AlN(10-10) with 1 ML of NH2 on Al and 1 ML of H on N (1 ML = one per top-layer atom of that element), F atom (bonded to W; one of 6 alike) of intact adsorbed WF6, adsorption density 1.08 nm⁻² by HSE06 ΔSCF on r2SCAN+rVV10 geometries (remark: its lab check passed, but had no case like this; at best metastable, as a reacted form is lower; a bond of the surface opens) => core-level F 1s binding energy (from the vacuum level of the adsorbate-free surface, calibrated to one measured line) 688.37 eV
surface-fluorinated (-111)-oriented monoclinic HfO2 (fluorine areal density 18.3 nm⁻²), surface F atom (bonded to 3 Hf; 3.6 Å below the adsorbate-free surface's top heavy atom; one of 2 alike) beside intact adsorbed InMe3, adsorption density 0.76 nm⁻² by HSE06 ΔSCF on r2SCAN+rVV10 geometries (remark: its lab check passed, but had no case like this; the surface is metastable, as it has a lower form; partly dissociated, with a bond stretched by over 18%; at best metastable, as a reacted form is lower; a bond of the surface opens) => core-level F 1s binding energy (from the vacuum level of the adsorbate-free surface, calibrated to one measured line) 692.83 eV